First-principles data

Task: estimate the rev-vdW-DF2 result for Ti<sub>2</sub>IrSi<sub>5</sub> (space group C222) (in the Ti<sub>2</sub>IrAl<sub>5</sub> lattice).
Answer: density of electronic states g(E) within roughly 0.2 eV on either side of the Fermi level 0.569 states/eV per atom

Task: estimate the BEEF-vdW result for Hf<sub>2</sub>GaAs<sub>3</sub> (space group P-4m2).
Answer: density of electronic states g(E) within roughly 0.2 eV on either side of the Fermi level 0.361 states/eV per atom

Q: What does optB88-vdW give for VNbP<sub>2</sub> (space group Pmc2<sub>1</sub>) (in the VWP<sub>2</sub> lattice)?
A: The density of electronic states g(E) within roughly 0.2 eV on either side of the Fermi level is 0.440 states/eV per atom.

Task: estimate the DFT-PBEsol result for ZnSnSe (space group P3m1) (in the HgSnSe lattice).
Answer: density of electronic states g(E) within roughly 0.2 eV on either side of the Fermi level 0.350 states/eV per atom and mean carrier speed at the Fermi energy 6.791 10⁵ m/s